Calculations on K₂ScInO₄ (space group #187) (+2% biaxial (0001) strain at constant perpendicular cell length) with GLLB-SC yield a calculated band-gap energy of 4.8 eV.
With PBEsol, we obtain for Rh₈Ge (space group #139) (under biaxial strain of -3% in the (110) plane) a calculated band-gap energy of 0.0 eV.
With r2SCAN, we obtain for RbCuF6 (space group R-3m) a V/N of 15 Å³ per atom.
With r2SCAN, we obtain for Ti₅Ga₂C₃ (space group #166) (remark: doubtful: it includes the strain energy of another functional's geometry) a formation enthalpy of -0.9 eV atom⁻¹.
With r2SCAN, we obtain for NiPtSi₂ (space group #26) (using the IrPtSi₂ cell parameters) a density of states within about 0.2 eV of the Fermi energy of 0.271 states/eV per atom, a Voigt–Reuss–Hill shear modulus of 70.17 GPa, a Young's modulus (Voigt–Reuss–Hill average) of 175.5 GPa, a ν (Hill average) of 0.251, a polycrystalline longitudinal elastic wave velocity vl of 4.898 km s⁻¹ and an aggregate shear-wave velocity VS of 2.825 km s⁻¹.
With MS1, we obtain for CaSF₆ (space group #12) (remark: doubtful) a hole eff. mass (directional harmonic avg.) of 2.067 m₀.
Calculations on Lu₂Pt₃PdGa₂ (space group #156) with r2SCAN yield a density of states within about 0.2 eV of the Fermi energy of 0.515 states/eV per atom.
With MS2, we obtain for Cu (space group #139) a density of states within about 0.2 eV of the Fermi energy of 0.303 states/eV per atom and a mean Fermi velocity ⟨vF⟩ of 10.96 10⁵ m/s.